First-principles data

[DFT-r2SCAN] Ce3Sc4N8 [R-3m]: theoretical E_g = 0.6 eV
[DFT-HSE06] NiCuH [P4/mmm]: theoretical E_g = 0.0 eV
[r2SCAN+D4] TaSe2 [R-3m]: theoretical E_g = 0.0 eV; vs experiment: TaSe2 (2H, P63/mmc): band gap 0 eV (a metal, no gap)
[DFT-r2SCAN] BaTe2O7 [P212121]: theoretical E_g = 2.1 eV
[DFT-HSE06] Ba6Lu3Cu4InO10Se4 [Cm]: theoretical E_g = 2.7 eV
[DFT-r2SCAN] Hf5Pt2Cu3In3Sn2 [Cm]: theoretical E_g = 0.3 eV
[G0W0 with spin-orbit coupling] HgCd3Te4 [I-42m]: theoretical E_g = 1.0 eV; vs experiment: Cd0.75Hg0.25Te (alloy, F-43m): optical gap 1.03 eV (film, electrodeposited, annealed at 300 C, optical absorption)
[DFT-HSE06] Hf2TiO6 [Pbca]: theoretical E_g = 4.3 eV